With HSE06, we obtain for an Ag_Zn center in MgZnSe₂ (space group P-4m2, no. 115) (an ordered alloy) (remark: a further charge may be stable) a maximum stable charge state, q_max of 0.00 e and a lowest stable defect charge state of -1 e. With HSE06, we obtain for a Li_In center in In₃AlAs₄ (space group P-43m, no. 215) (an ordered alloy) a maximum stable charge state, q_max of 0.00 e and a lowest stable defect charge state of -2 e. Calculations on a Feᵢ center in 1T-HfS₂ (space group P-3m1, no. 164) with HSE06 (remark: a lower state may be missing; a further charge may be stable; this method missed its lab check) yield a maximum stable charge state, q_max of 2 e and a lowest stable defect charge state of 0.00 e. With DD-RSH-CAM, we obtain for Zr on Sb's site in stibnite Sb2S3 (space group Pnma) (on the 4c site with 5 S neighbours at a mean 2.70 Å) (remark: a lower state may be missing; this method missed its lab check) a maximum stable charge state, q_max of 1 e and a lowest stable defect charge state of -1 e. Calculations on a Ru_Sn center in Zn₂SnO₄ (space group P4₁22, no. 91) with r2SCAN with HSE06 band edges (remark: the carriers may be the host's own; a charge may not be stable; a further charge may be stable) yield a maximum stable charge state, q_max of 2 e.